Simulation summary

formula	system	method	remark	result
GeO2 on (001)-oriented Ge	Ge atom (bonded to 5 O at 1.75 to 2.00 Å; 3.3 Å from the defect's centre; 2.9 Å into the amorphous GeO2 from the interface) at interstitial H (charge -1; 0.1 Å into the amorphous GeO2 from the interface) in a stack	PBEsol ΔSCF on HSE06 geometries	atoms' shifts narrowly missed their lab check; one small model of the interface; includes a wider rearrangement of the stack; atoms move off their sites; includes this model's interface dipole	Ge 2p CLS vs. the average BE inside defect-free Ge 1.44 eV; initial-state (IS) core-level shift ΔE_IS of Ge 2p, with the mean binding energy inside the defect-free germanium taken as zero -0.24 eV; Ge 2p XPS shift, screening part (ref. average peak position inside defect-free germanium) 1.68 eV
pseudomorphic Si0.5Ge0.5 on Si(001)	Ge atom (bonded to 4 Si at 2.40 to 2.60 Å; 2.2 Å from the defect's centre; 0.9 Å into the Si0.5Ge0.5 from the interface) at a Si vacancy (charge -2; 2.1 Å into the Si0.5Ge0.5 from the interface) in a stack	r2SCAN ΔSCF on HSE06 geometries	atoms' shifts narrowly missed their lab check; one small model of the interface	Ge 2p core-level shift relative to the mean binding energy inside defect-free Si0.5Ge0.5 -0.81 eV
SiO2 on Si0.75Ge0.25(001) biaxially strained to the Si lattice constant	Ge atom (bonded to 3 Si at 2.34 to 2.38 Å and 1 Ge at 2.42 Å; 2.4 Å from the defect's centre; 4.8 Å into the Si0.75Ge0.25 from the interface) at a Si vacancy (charge -1; spin moment 1 μB; 3.4 Å into the Si0.75Ge0.25 from the interface) in a stack	r2SCAN ΔSCF on HSE06 geometries	atoms' shifts narrowly missed their lab check; one small model of the interface; the alloy is an ordered stand-in; the mean of any spin-split line; atoms move off their sites; a bond of the stack has broken; the defect has rebonded away from its first site	Ge 2p CLS vs. the same atom with the defect absent -0.44 eV